Calculated properties

compound, symmetry, system, functional, computed band gap [eV]
(100)-oriented V8Au surface, I4/mmm, 17.7 Å film, DFT-HSE06, 0.00
BaAu2SnS4, I222, -, DD-RSH-CAM, 2.34
(100)-oriented CsSbF4 surface, C2, 11.3 Å film, DFT-PBEsol, 4.29
(001)-oriented LaZrCu surface, Cmcm, 7.4 Å film, DFT-r2SCAN, 0.00